{"compound": "Ga on As's site near the interface of Al2O3 on cation-terminated In0.5Ga0.5As(001)", "system": "0.7 Å into the In0.5Ga0.5As from interface 2, the lower cation-terminated (001) face of In0.5Ga0.5As against Al2O3, at a site bonded to 2 Ga + 2 In", "method": "TASK", "remark": "one site in one model; shallow levels aren't counted; includes a wider rearrangement of the stack; the defect moves or rebonds away from this site; its depth differs with its charge", "thermodynamically stable charge state for EF at the In0.5Ga0.5As valence band maximum [e]": 2, "favored charge state under n-type-limit conditions, EF = EC of In0.5Ga0.5As [e]": -2}